Crystal	Symmetry	Theory	E<sub>f</sub> [eV atom⁻¹]
Zn<sub>2</sub>PbSiSbP<sub>3</sub>	P1	r2SCAN	-0.14